Calculated properties

crystal & symmetry & functional & result \\
\hline
americium monotelluride & Fm-3m & r2SCAN+rVV10 & bulk elastic modulus 43 GPa \\
Si15O8N14(010) surface & Pc & r²SCAN & surface energy per unit area 2.10 J/m2 \\